Computed values

| Compound | Space group | System | Method | Remark | Result |
|---|---|---|---|---|---|
| O vacancy in amorphous In–Ga–Zn–O with a cation ratio In:Ga:Zn of 5:1:6 | - | averaged over 3 sites whose O site has 1 In and 3 Zn neighbours, Fermi energy at the CBM, μ taken from ½O2 | HSE06 | a learned potential made the glass; not checked against measurements | formation energy (charge +2) 2.97 eV |
| non-crystalline SiO2 carrying 4.1 Si-CH3 terminations per nm² of surface | - | C atom (in a molecule with no bond to the surface; bonded to 3 H and C; 3.5 Å above the adsorbate-free surface's top heavy atom; one of 2 alike) of intact adsorbed (3-aminopropyl)triethoxysilane, areal coverage of 0.69 per square nanometer | r2SCAN on r2SCAN+rVV10 geometries | one small patch, and a learned potential made the glass | Bader charge of C (ground state) 0.00 e; Bader charge of C (with the core hole, counting its charge) -1.10 e; adsorbate's gain of Bader electrons with the core hole (which overstates the charge transfer) 0.04; range of the initial-state C 1s shifts over the like atoms (highest less lowest) 0.06 eV |
| O vacancy in amorphous Ga–Zn–O with a cation ratio Ga:Zn of 1:2 | - | E_F at CBM, ½O2 as reference state, 156-atom structure no. 3 | DD-PBE0 | a learned potential made the glass; not checked against measurements; corrected for the glass's own relaxation | lowest formation energy plus long-range migration barrier (charge +2) 5.67 eV |
| rearranged InOBr⁺ → InBr + O⁺ (gas phase) | - | - | ωB97M-V//ωB97X-D3(BJ) | not checked against measurements | dissociation energy at 0 K 7.36 eV |
| clean tungsten (110) surface | - | reaction Mo(NMe2)4 → Mo(NMe2)3* + NMe2* (Mo(NMe2)4 = tetrakis(dimethylamido)molybdenum) at a full inhibitor layer of bis(dimethylamino)dimethylsilane (bound by SiMe2(NMe2)2 → SiC4H12N* + C2H6N*; 1.3 per nm²), less one molecule per cell,, at a gas pressure of 10 Pa, in a 1.48 nm² simulation cell | transition-state theory on r2SCAN+rVV10 | not checked against measurements; the inhibitors move aside, over an unknown barrier; with estimated vibrations | log10 of the net rate per site in s⁻¹, ignoring competing reactions (150 °C) 4.2; log10 of the net rate per site in s⁻¹, ignoring competing reactions (250 °C) 4.1; log10 of the net rate per site in s⁻¹, ignoring competing reactions (350 °C) 3.9 |
| gas-phase dissociation AlH(iBu) → AlH + iBu | - | - | PBE0-D3(BJ)//ωB97X-D3(BJ) | not checked against measurements | bond dissociation energy at 0 K 1.89 eV |
| 4H-SiC | P63mc | Ta on C's site, on the 2a site with 4 Si neighbours at a mean 1.89 Å | DD-RSH-CAM | a further charge may be stable | highest stable charge 3 e; lowest stable charge -1 e |
| a-Ga-Zn-O (cation ratio Ga:Zn = 1:1) | - | Zn atom (bonded to 4 O; 3.96 Å from the defect) at interstitial H (charge -1; as a hydroxyl; nearest metals Zn at 2.3 Å, Ga at 2.3 Å, Ga at 2.5 Å, Ga at 3.2 Å and Zn at 3.3 Å) | LAK on r2SCAN geometries | such values missed their lab check; a learned potential made the glass; it may ionize in a larger cell; metals trap two of the electrons, and in HSE06 such forms are almost never as stable as charge +1; includes a lasting rearrangement of the glass | quadrupole coupling C_Q of ⁶⁷Zn 34.6 MHz |
| CCHCH2CCCH2CHC(ads) on Rh(211) | - | - | rev-vdW-DF2 | - | shortest bond from adsorbate C to surface Rh 1.99 Å; longest C-C bond length within the adsorbate 1.55 Å |
| Me2AlCl on bare Cu(111) | - | 1.14 intact molecules per nm² | r2SCAN+rVV10 | this method missed its lab check; counts from the monomer, though the vapour can be largely dimers | adsorption energy (negative if bound) -1.32 eV |
| NiSi | Pnma | Cl trapped at a vacancy of Si, Cl next to 6 Ni | RPBE on rescaled r2SCAN geometries | not checked against measurements; the small cell strains the interstitial, raising its energy | binding energy of interstitial Cl to the vacancy (positive if they attract, without zero-point energy) 3.44 eV; binding energy of interstitial Cl to the vacancy (positive if they attract, with zero-point energy from r2SCAN) 3.43 eV |
| gas-phase dissociation GaMe3(C2H4) → GaMe3 + C2H4 | - | - | PBE0-D3(BJ)//ωB97X-D3(BJ) | not checked against measurements | bond dissociation energy at 0 K 0.22 eV |
| scandium-doped wurtzite AlN (25% of cation sites) | - | (0001)-oriented film at 0% biaxial strain, single Al36Sc12N48 special quasirandom structure | r2SCAN+rVV10 | this method missed its lab check | optical permittivity perpendicular to c 4.79; optical permittivity along c 5.01 |
| AgHf2 | I4/mmm | r2SCAN-optimized geometry | LAK | - | ballistic conductance per area (across the (001) plane) 0.279 ×10¹⁵ S/m²; ballistic conductance per area (across the (100) plane) 0.368 ×10¹⁵ S/m²; ballistic conductance per area (across the (110) plane) 0.385 ×10¹⁵ S/m²; ballistic conductance per area (across the (101) plane) 0.361 ×10¹⁵ S/m²; ballistic conductance per area (across the (111) plane) 0.382 ×10¹⁵ S/m² |
| fluorine-on-oxygen substitutional defect in amorphous indium-gallium-zinc oxide (In:Ga:Zn molar ratio of 2:2:1) | - | at an O site with original bond lengths of 1.88 and 1.93 Å (Ga–O) and 2.13 Å (In–O) | HISS | a learned potential made the glass; not checked against measurements; one site in one model | transition level below conduction band (+1/-1) -0.32 eV |
| reaction Ni(cyclo[C(CHCH3)CHCHCHCH])(EtCp)* → Ni(EtCp)* + cyclo[C(CHCH3)CHCHCHCH]* on Ni-terminated δ-Ni2Si(100) (axes b < a < c) | - | - | r2SCAN+rVV10//rev-vdW-DF2 | this method puts whole depositions too far uphill | reaction energy (each species adsorbed separately) -0.23 eV |
| the reaction Ni(tmeda)Cl2* + BH2* → Ni(tmeda)Cl* + BH2Cl* on Ni(111) | - | tmeda: tetramethylethylenediamine | RPBE//rev-vdW-DF2 | the path may rise further; the barrier may be far too high, as the path may not begin at the reactant's lowest pose; only an estimate, as no saddle converged | activation barrier from the separately adsorbed reactants 0.22 eV |
| amorphous multicomponent oxide with In, Ga and Zn cations in a mole ratio of 1:3:6 | - | O atom (of a hydroxyl; neighbours Zn at 2.08 Å (which has 5 O), Zn at 2.15 Å (5 O), In at 2.32 Å (6 O); H at 0.966 Å; 0.97 Å from the defect) at interstitial H (charge +1; as a hydroxyl; nearest metals Zn at 2.5 Å, Zn at 2.5 Å, Zn at 2.5 Å, In at 2.6 Å and Zn at 3.1 Å) | r²SCAN | not checked against measurements; a learned potential made the glass; without the cell's charged background, about 0.2 eV higher per unit of positive charge; with the core hole its sign may differ | initial-state O 1s binding-energy shift (relative to its element's mean in the defect-free film) 0.73 eV; initial-state O 1s binding-energy shift (relative to the same atom without the defect) 1.04 eV |
| monoclinic HfO2(010) between W(110) electrodes | - | W atom (bonded to 1 O at 2.04 Å and 10 W at 2.63 to 3.36 Å; in the electrode's outer plane) in a stack | r2SCAN ΔSCF | atoms' shifts narrowly missed their lab check; one small model of the interface | core-level W 4f7/2 binding energy (from the Fermi level, calibrated to one measured line) 31.22 eV; core-level W 4f binding-energy shift (relative to the mean line inside the electrode) 0.20 eV |
| a-Si3N4 slab terminated by NH2 (4.3 nm⁻²) and NH (4.3 nm⁻²) | - | MoO2Cl2 adsorbed on a full inhibitor layer of 1,2,4-triazole (bound by triazole + NH2* → C2H2N3* + NH3; 3.4 per nm²), less one molecule per cell,, at a gas pressure of 10 Pa, in a 1.16 nm² simulation cell | transition-state theory on r2SCAN+rVV10 | not checked against measurements; one patch of a glass that a learned potential made; the slab has a lower form; with estimated vibrations | log10 of the equilibrium fractional coverage by the intact molecule, ignoring reactions (400 °C) -3.0 |
| perovskite LaAlO3 | - | (110) film at -2% biaxial strain, space group Imma, pseudocubic axes a ≤ b, single domain at 0 K and fixed strain | r2SCAN+rVV10 with PBEsol's Born charges and ε∞ | not checked against measurements | permittivity between fields of ±1 MV/cm (normal to the film) 24.5; polarization induced by 1 MV/cm (normal to the film) 2.08 μC/cm²; energy density stored at 1 MV/cm (normal to the film) 1.04 J/cm³ |
| interstitial hydrogen in amorphous In2O3 | - | - | HSE06 (relaxed in HSE06) | a learned potential made the glass; the activation energy is too high, to judge by measurements | standard deviation over samples of the long-range migration barrier from the deepest site (charge +1) 0.08 eV |
| Ti2AlN | P63/mmc | Cu migration by the vacancy mechanism, on Al's site, paired with a vacancy of Al | optB86b-vdW on r2SCAN geometries | not checked against measurements; activation energies built on it missed their lab check | migration barrier (within the (001) plane) 0.75 eV; top of the highest hop in which the guest moves (above the lowest guest-vacancy pair) 0.65 eV |
| N on O's site in amorphous InGaZnO4 of low density (4.75 g/cm³) | - | at an O site originally bonded to Ga at 1.83 Å, In at 2.10 Å, In at 2.21 Å, Fermi level at the conduction band minimum, against ½N2 and ½O2 | HISS | a learned potential made the glass; not checked against measurements, and a related check on crystals missed; one site in one model | formation energy (charge +1) 7.08 eV; formation energy (charge -1) 3.95 eV |
| a-In-Zn-O (cation ratio In:Zn = 2:1) | - | O atom (neighbours In at 2.16 Å (which has 4 O), In at 2.23 Å (6 O), In at 2.32 Å (6 O), In at 2.34 Å (6 O); 4.51 Å from the defect) at an O vacancy holding one H (charge 0; as H on metal; the missing O was bonded to 4 In; nearest metals In at 2.0 Å, In at 2.2 Å, In at 2.2 Å, In at 2.7 Å and Zn at 3.6 Å) | r²SCAN | a learned potential made the glass; it may ionize in a larger cell; this form is never the stable one in HSE06 | net s spin on the atom (in its PAW sphere) 0.006 electrons; net p spin on the atom (in its PAW sphere) 0.067 electrons |
| gas-phase reaction MoOF4 + Si(NH2)4 → MoO(NHSi(NH2)3)F3 + HF | - | second reactant: a molecular model of an amino group; surface modeled: silicon nitride | ωB97M-V//ωB97X-D3(BJ) | not checked against measurements; part of the path wasn't followed, so the barrier may be higher | activation enthalpy at 298 K (from separated reactants, singlet path) 18.4 kJ/mol |
| hydroxylated α-Al2O3(0001), with 15.3 bridging OH per nm² | - | band of the antisymmetric C-H stretch of CH3 bonded to N (the lower in wavenumber of 2 such; 2 modes per cell) at the reacting site after the step O-H* + SiMe2(NMe2)2 → O-SiMe2(NMe2)* + HNMe2, 1.4 nm² cell | GGA-PBEsol | not checked against measurements; the product may have lower forms; rough, from few k-points | infrared intensity (per cell, summed over both in-plane directions) 86 km/mol |
| the aqueous reaction H2O2 + Si(GeH3)(SiH3)2(SiH2OH) → H2O + Si(GeH3)(SiH3)2(OSiH2OH) | - | undissociated molecules at 1 mol/L in pure water, no explicit solvent | ωB97M-V/C-PCM//B3LYP-D4 | checked against only a few measurements | Gibbs energy of reaction at 25 °C -501.4 kJ/mol |
| surface-bound Br atom on Al-terminated Al3Ti(110) | - | - | rev-vdW-DF2 | - | shortest bond from adsorbate Br to surface Al 2.56 Å |
| vacuum-separated Hf0.5Zr0.5O2 (100) slab containing 8 cation planes and constructed from the tetragonal structure (space group P42/nmc) | - | uncapped, 2×1 surface supercell, Hf and Zr each occupying every other cation plane, face indexed on a 3.6 × 3.6 × 5.2 Å lattice | r2SCAN on r2SCAN+rVV10 geometries | not checked against measurements; it may have no barrier to the lower form; only metastable | surface energy (mean of both faces) 1.69 J/m2; energy relative to the bulk monoclinic (P21/c) phase 602.3 meV per cation; magnitude of the difference between its faces' vacuum levels 1.51 eV |
| H adsorbed on clean Pd(111), coverage 5.1 nm⁻² | - | removal of one surface atom as Pd(g), in-plane supercell area: 0.79 nm2 | r2SCAN+rVV10 | not checked against measurements; an upper bound; its electronic state is in doubt; r2SCAN+rVV10's magnetism here may be an artefact | removal energy (at the easiest site found, with any ligands taken from the surface) 5.51 eV |
| removal of one chlorine atom from an isolated PO2Cl molecule to leave PO2 | - | - | B2GP-PLYP-D3(BJ)//ωB97X-D3(BJ) | not checked against measurements | bond dissociation energy at 0 K 3.36 eV |